Crystal	Space group	System	Functional	Result
Co₅Pt	No. 10	-	DFT-PBEsol	net moment 1.5 μB per atom
β-Si₃N₄	-	(0001) face, 7.3 Å slab	PBE0@PBE	ionization potential 7.1 eV
La₂B₃C	No. 38	-	DFT-r2SCAN	density 4.728 g/cm³; mean distance to the nearest neighbour 1.879 Å; lattice constant a 5.638 Å; lattice constant b 5.747 Å; lattice constant c 6.986 Å; mean distance from C to its nearest neighbour 1.392 Å
L12 PdCu₃	-	(111) face, 4.3 Å slab	DFT-PBE	density of states within about 0.2 eV of the Fermi level 0.443 states/eV per atom